Simulation summary

Formula	Space group	Case	Functional	Result
Ti2AuB3	P-3m1	(0001) surface	the study of adsorption in HSE06+D4 (starting from r2SCAN's structures)	ΔE_ads of H (HSE06-D4) 0.19 eV; HSE06-D4 adsorption energy of CO -0.58 eV; hydrogen adsorption energy minus CO adsorption energy from HSE06 with the D4 dispersion correction 0.77 eV
Ti2P3	R-3m	-	r2SCAN	D_calc 3.73 g/cm^3; signed distance to the hull of all other phases (positive above) 112 meV atom⁻¹; atomisation energy per atom 4.85 eV per atom; D(EF) 0.50 per eV per atom
Ag4Ru4O13	F-43m	-	r2SCAN	total magnetic moment per atom 0.2 μB per atom
LuCuO3	Pnma	-	r2SCAN+U+rVV10	heat of formation -2.3 eV per atom
Sr2ThGe4O12	P4/nbm	-	r2SCAN	total magnetic moment per atom 0.0 μB per atom
PrNiRhAs2 (101)	P4/nmm	-	r2SCAN	surface energy per unit area 1.1 J m-2
BeAl7Ta16O48	Amm2	-	r2SCAN	D_calc 8.33 g/cm^3; signed distance to the hull of all other phases (positive above) 48 meV atom⁻¹; atomisation energy per atom 7.11 eV per atom
ThNiAuGaAl (112)	P4/nmm	-	r2SCAN	ΔE_ads of undissociated NH3 at the r²SCAN level -1.14 eV
Sn2RuTe2	P21	-	HSE06	calculated direct band gap 1.02 eV; calculated band gap with SOC 0.75 eV
CrPt4Ga2	P-1	-	r2SCAN	largest atom-resolved magnetic moment 3.16 μ_B; saturation magnetization 0.00 T; spin polarization ratio at the Fermi energy (absolute value) 0.00 %; lowest energy among non-FM spin configurations, referenced to FM -204 meV per magnetic atom
ordered Ba2.5Sr0.5In2O6 (010)	Cmmm	-	r2SCAN	valence band maximum below the vacuum level 4.3 eV
L21 Fe2MnSi	-	-	r2SCAN	D_calc 7.49 g/cm^3; signed distance to the hull of all other phases (positive above) 85 meV atom⁻¹; atomisation energy per atom 4.49 eV per atom; D(EF) 0.58 per eV per atom
Sr15SiO16	R3m	-	HSE06	calculated energy gap 2.2 eV
Li2CrO4 (lithium chromate)	R-3	(21-31) slab, NM calculation	r2SCAN+U	surface energy per unit area 0.4 J m-2
ordered GeSe0.25S0.75	P-1	neutral Se monovacancy, μ_Se at the Se-rich limit	r2SCAN+rVV10	E_form 2.3 eV
CsRuIr2As3	P21/m	-	r2SCAN	volume 25 Å3/atom